Computed values

Compound, Space group, Case, Theory, Remark, Result
boron nitride, "F-43m, No. 216", "B-site vacancy, charge -2, spin 1/2, about C3v symmetry, nucleus: B with 4 N at 1.56 to 1.57 Å, 2.86 Å from the atom with the most spin, mean of 3 alike", PBEsol on HSE06 geometries, not a gapped ground state in this method, isotropic ¹¹B hyperfine coupling a -1.34 MHz; axial ¹¹B hyperfine coupling b (A∥ = a + 2b) 0.55 MHz; quadrupole coupling eQVzz/h of ¹¹B 0.10 MHz; net spin on the atom (in its Voronoi cell) -0.001 electrons
silicon, -, "Au–B complex (Au(Si)–B(Si)), charge 0, spin 1, about C1 symmetry, nucleus: B with 3 Si at 2.05 to 2.06 Å and 1 Au at 2.27 Å, part of the defect and with the most spin", r2SCAN on HSE06 geometries, the ground state is unsure; in a test radical the isotropic part was over 25% off the all-electron value, isotropic ¹¹B hyperfine coupling a 22.4 MHz; axial ¹¹B hyperfine coupling b (A∥ = a + 2b) 8.97 MHz